First-principles data

Q: What does HSE give for Ga3BiSeTe5 [Cm]?
A: The calculated minimum vertical band gap is 0.673 eV.

Task: estimate the r²SCAN+SOC result for hexagonal Al2Cu4HfY [P-6m2].
Answer: electronic density of states near the Fermi level (within about 0.2 eV) 0.314 states/eV per atom

Task: estimate the PET-MAD-S 1.6 (machine-learned potential) result for orthorhombic BaMg2O3 [Immm] (at 4 gigapascals).
Answer: V/N 12.7 A^3/atom

Task: estimate the r²SCAN result for cubic AgMg2Pt [Fm-3m].
Answer: electronic density of states near the Fermi level (within about 0.2 eV) 0.294 states/eV per atom, average Fermi velocity 11.11 10⁵ m/s, direction-averaged ω_p 7.770 eV and orientationally averaged ρλ figure of merit 9.378 10⁻¹⁶ Ω m²

Q: What does GGA-PBEsol give for B2 CoGa [Pm-3m] (+2.25% shear strain between [001] and [110])?
A: The electronic density of states near the Fermi level (within about 0.2 eV) is 0.705 states/eV per atom, the average Fermi velocity is 2.658 10⁵ m/s, the strain energy per atom is 2.288 meV/atom and the shearing stress (τ) is 2.842 GPa.

Q: What does MACE-MPA-0 (machine-learned potential) give for rhombohedral AlIn2N5Sc2 [R-3m]?
A: The formation energy is -0.87 eV/atom.

Q: What does GGA-PBEsol give for rhombohedral AlAs5B4 [R3m]?
A: The electronic density of states near the Fermi level (within about 0.2 eV) is 0.103 states/eV per atom.

Task: estimate the r²SCAN result for rhombohedral NaSSeY [R3m].
Answer: formation energy -2.08 eV/atom

Task: estimate the r²SCAN result for orthorhombic Cu2NiSc3 [Cmmm] (+1.5% isotropic strain within the (001) plane) (remark: without LO-TO splitting).
Answer: maximum zone-center phonon frequency (no LO-TO splitting) 234 cm^-1

Task: estimate the PET-OMAD-S (machine-learned potential) result for orthorhombic Hg4SSe2Te [Amm2] (remark: without LO-TO splitting).
Answer: maximum zone-center phonon frequency (no LO-TO splitting) 232 cm^-1

Task: estimate the GGA-PBEsol result for tetragonal Al5Cu4Rh [P4/m].
Answer: formation energy -0.40 eV/atom

Q: What does r²SCAN give for tetragonal AlHf4N4 [I4/m]?
A: The V/N is 12.3 A^3/atom.

Task: estimate the GGA-PBEsol result for Cs2FeGeTe4 [I-42m].
Answer: single-crystal elastic constant C44 7.52 GPa, maximum zone-centre phonon frequency ω_max of the modelled cell 243.6 cm^-1, largest on-site spin moment 3.244 μB, Voigt-Reuss-Hill Poisson ratio ν_VRH 0.292, longitudinal sound speed in the polycrystalline material 2.389 km/s and transverse sound velocity v_t of the polycrystalline aggregate 1.294 km/s

Task: estimate the r²SCAN result for ScSbTe [P4/nmm] (on the lattice of ScSbSe).
Answer: avg. NN distance r_NN 2.840 Å and average Te-site bond length (5 nearest neighbors) 2.804 Å

Q: What does r²SCAN give for monoclinic AgAl4Mg [C2/m]?
A: The electronic density of states near the Fermi level (within about 0.2 eV) is 0.347 states/eV per atom.

Q: What does optPBE-vdW give for La2YCl3 [C2/m]?
A: The formation energy is -1.64 eV/atom.